First-principles data

Task: estimate the GGA-PBEsol result for La2MgO6Si (I4/m) (-1.2% (001) biaxial strain) (remark: without LO-TO splitting).
Answer: highest zone-center phonon 774 cm⁻¹

Task: estimate the r2SCAN meta-GGA result for NiV (P2/m) (remark: doubtful: the cells may differ in a second way, such as a distortion that only some of them made, so their differences needn't come from the stated change).
Answer: density of states within about 0.4 eV of the Fermi level 0.986 states/eV per atom and highest zone-centre vibration of the computed cell 298.0 cm⁻¹

Task: estimate the ωB97X result for Te2As2S (R-3m) (at 1 GPa).
Answer: calculated smallest direct gap 5.086 eV

Task: estimate the MACE-MPA-0 (machine-learned potential) result for BaILuO6 (P312) (+2% (0001) biaxial strain).
Answer: lowest optical phonon at the zone centre (negative if imaginary) 78.86 cm⁻¹

Task: estimate the OFR2 result for GeIrSr2 (R3m) (fixed Sr2NiGe cell).
Answer: calculated band gap 0.00 eV

Task: estimate the PET-OMat-S+D3(BJ) (machine-learned potential) result for Ag4S5Se3Si2Zn2 (P1).
Answer: volume 21.6 Å³ per atom

Task: estimate the HISS result for CdMg2O4Zn (Cm) ((001) plane strained biaxially by +1%, remaining dimensions unchanged).
Answer: calculated band gap 3.77 eV

Q: What does GGA-PBEsol give for Ge2HfN4 (I-42d) (remark: doubtful: two programs disagree under PBEsol)?
A: The birefringence (extraordinary less ordinary index) is -0.069.